compound	space group	method	shear modulus [GPa]	Young's modulus [GPa]	lab value
cubic Re$_{2}$CrTi	Fm$\bar{3}$m	DFT (r2SCAN)	135	349	-
CdIn3AsSe4	R3m	r2SCAN+rVV10	14	37	-
triclinic In$_{6}$SnO$_{14}$H$_{7}$	P1	DFT (r2SCAN)	66	170	-
monoclinic TaHf$_{2}$Sc$_{7}$N$_{10}$	P2/m	DFT (r2SCAN)	185	442	-
monoclinic AlGeO$_{2}$N	Cc	DFT (r2SCAN)	119	299	-
pyrite-type OsSe$_{2}$	-	DFT (r2SCAN)	118	289	-
TiV9W2Si4	P-4m2	DFT (r2SCAN)	100	260	-
tetragonal Nb$_{4}$InO$_{6}$	P4/mmm	DFT (r2SCAN)	98	252	-
hexagonal GaGeSe	P6$_{3}$mc	r2SCAN+rVV10	24	59	-
triclinic Ta$_{5}$Mg$_{2}$Li$_{6}$Sb$_{5}$O$_{30}$	P1	DFT (r2SCAN)	107	258	-
tetragonal Bi$_{2}$CaK$_{2}$	P4/mbm	r2SCAN+rVV10	16	38	-
trigonal ScCaAsF$_{2}$	P3m1	DFT (r2SCAN)	38	98	-
cubic Pt$_{3}$Li$_{2}$P	P4$_{1}$32	DFT (r2SCAN)	54	144	-
hexagonal SeO$_{2}$	P6$_{3}$/m	r2SCAN+rVV10	15	37	-
CoNiSi4	R-3m	DFT (r2SCAN)	88	228	-
orthorhombic ZrCaO$_{3}$	Pnma	DFT (r2SCAN)	94	236	Young's modulus 180 GPa (ceramic)